[PBEsol+DMFT] Zr4Co3Rh3Ni6 (Fmmm): largest local d moment surviving at long times in the paramagnet = 0.719 μB, max. instantaneous d moment = 1.539 μB, m*/m_band = 1.686
[PBEsol] Si7C3Ge4 (Cm), Ge(Si)^{×} (site 3 of 7), 42-atom supercell, referenced to the pure elements: formation energy E_f = 0.35 eV